According to r2SCAN, B82 Ni2In has a states at the Fermi level per eV per atom of its element (Ni 3d) of 0.54, a states at the Fermi level per eV per atom of its element (In 5s) of 0.045 and a states at the Fermi level per eV per atom of its element (In 5p) of 0.23.
At the r2SCAN level, Li3Pd2Ga3 (No. 160) shows a states at the Fermi level per eV per atom of its element (Pd 4d) of 0.21, a states at the Fermi level per eV per atom of its element (Ga 4s) of 0.064 and a states at the Fermi level per eV per atom of its element (Ga 4p) of 0.49.
At the r²SCAN+rVV10 level, CaLa2ScBi4 (No. 10) shows a states at the Fermi level per eV per atom of its element (Ca 3d) of 0.28, a states at the Fermi level per eV per atom of its element (La 5d) of 0.25, a states at the Fermi level per eV per atom of its element (La 4f) of 0.098, a states at the Fermi level per eV per atom of its element (Sc 3d) of 0.20, a states at the Fermi level per eV per atom of its element (Bi 6s) of 0.004 and a states at the Fermi level per eV per atom of its element (Bi 6p) of 0.60.
At the r2SCAN level, Nb2Co3Rh3 (No. 47) shows a states at the Fermi level per eV per atom of its element (Nb 4d) of 0.25, a states at the Fermi level per eV per atom of its element (Co 3d) of 0.83 and a states at the Fermi level per eV per atom of its element (Rh 4d) of 0.29.